Crystal & Case & Functional & Remark & E$_B$(Ta 4f7/2) − E$_B$(substrate Ta 4f7/2) [eV] \\
\hline
clean, distorted cubic TaN(100) surface & surface Ta atom (bonded to 5 N, and to Cl of the adsorbate; 0.6 Å below the adsorbate-free surface's top heavy atom; one of 3 alike) beside intact adsorbed SiHCl3, surface coverage 0.65 nm⁻² & PBEsol ΔSCF on r²SCAN+rVV10 geometries & its lab check passed, but had no case like this; the thin slab distorts; the surface is metastable, as it has a lower form; partly dissociated, with a bond stretched by over 18%; the slab is probably too thin, so it may be 0.4 eV off; at best metastable, as a reacted form is lower & -0.07 \\